Computed values

Cs4Co2W2N7 (P-1) by r2SCAN => calculated density 5.59 g/cc, signed distance to the hull of all other phases (positive above) 100 meV/atom, cohesive energy (E_coh) 4.50 eV/atom
Zn2Be2MgPo5(20-1) slab (C2, no. 5) by r2SCAN => ionization potential (IP) 5.09 eV
alpha-hafnium tungstate(111) slab by r2SCAN => surface formation energy 0.66 J m-2
N2H7CuAl2F8 (P1, no. 1) by r2SCAN => E_f -2.04 eV/atom
pyrochlore Lu2Ge2O7 (Fd-3m) by HSE06 => calculated direct gap Eg^dir 5.50 eV, calculated band gap in the presence of spin-orbit coupling 5.29 eV, calculated density 8.53 g/cc, signed distance to the hull of all other phases (positive above) 6 meV/atom
Ga2Rh3Ti (P4/nmm, no. 129) by r²SCAN-L => average volume per atom 14.1 Å³/atom
ZnBeSi2As4(011) slab (Pc, no. 7) by r2SCAN => surface formation energy 0.94 J m-2
Ga3Mo3Si2As(20-1) slab (C2, no. 5) by r2SCAN (remark: on (20−1), with the saddle 0.51 eV below the gas) => dissociative adsorption barrier of gas-phase H2 (r2SCAN) 0 eV
Y2Cu5Be2Al3 (C2/m) by HSEsol => E_f -0.38 eV/atom
Li2WO6H4 (C2/m, no. 12) by HSE06 => calculated VBM–CBM gap 4.17 eV
GaFe2B2(041) slab (Cmmm, no. 65) by r2SCAN => surface formation energy 1.69 J m-2
Pt2UBa (Pmmn, no. 59), interstitial H atom (H_i) by r2SCAN => interstitial hydrogen binding energy 0.52 eV, V(host + one H atom) − V(host) 17.4 Å^3, difference in total cell magnetic moment (with minus without one interstitial H atom) 0.00 μB
Zn5MgO6 (Cmc21, no. 36) by HSE06 => calculated direct gap Eg^dir 2.84 eV, calculated density 5.19 g/cc, signed distance to the hull of all other phases (positive above) 20 meV/atom
BeSiAs2 (Pca21) by DD-RSH-CAM with spin-orbit coupling => calculated DD-RSH-CAM Eg(min. direct) − Eg(fundamental) 0.06 eV
YCdPSe (P3m1) by r²SCAN+rVV10 => bulk modulus B0 69 GPa
silicon disulfide (SiS2) (Fdd2, no. 43) by HSE06 => calculated direct gap Eg^dir 4.25 eV
CuCsP2S6 (I4/mcm, no. 140), without spin polarization by r2SCAN => E_f -0.49 eV/atom
Li5Pd3H5 (P4/mmm) by r2SCAN => E_f -0.44 eV/atom
Mg4YTe6(0001) slab (P-3m1, no. 164) by r2SCAN => surface formation energy 0.19 J m-2
Al3Ir4CsGe(001) slab (P4/nmm, no. 129) by r²SCAN+rVV10 => surface formation energy 0.11 J m-2
W2HfO6 (Pnma, no. 62) by r2SCAN => bulk modulus B0 201 GPa
Zr2YO5Cl (P21/c, no. 14) by r2SCAN => calculated density 5.13 g/cc, signed distance to the hull of all other phases (positive above) 29 meV/atom, cohesive energy (E_coh) 7.06 eV/atom
TiZrHSe (P4/nmm, no. 129) by r²SCAN+rVV10 => calculated density 5.98 g/cc, cohesive energy (E_coh) 4.89 eV/atom, DOS at EF 0.342 per eV per atom
Co4Pt (I4/m) by r2SCAN => average volume per atom 11.9 Å³/atom